Simulation summary

bare TiN(100) slab, tricarbonyl(trimethylenemethane)ruthenium adsorbed on a full inhibitor layer of (dimethylamino)dimethyl(octyl)silane (bound by SiMe2(nOct)(NMe2) → SiC12H28N* + ½ H2; 1.1 per nm²), 1.78 nm² cell | optB88-vdW//r²SCAN+rVV10 (remark: not checked against measurements) | molecular adsorption energy (negative if bound) -0.68 eV
monoclinic HfO2(001) (aminated, bridging NH2: 3.8 nm⁻², bridging OH: 3.8 nm⁻²), Mo(CO)6 adsorbed, 1.06 nm² cell | HSE06-D3(BJ)//r²SCAN+rVV10 (remark: not checked against measurements; the slab has a lower form) | molecular adsorption energy (negative if bound) -0.76 eV